Computed values

At the PBEsol level, ScO2 (space group P-1) shows a frequency of the lowest Γ-point optical mode (negative values denote imaginary frequencies) of 91.65 cm-1.
At the PBEsol level, BaK2Mo2O8 (space group #166) (+2% strain along the [1-100] axis, no transverse cell relaxation) shows a frequency of the lowest Γ-point optical mode (negative values denote imaginary frequencies) of -41.12 cm-1, an orientationally averaged electronic relative permittivity εr,∞ of 3.085 and an orientationally averaged refractive index in the long-wavelength limit of 1.756.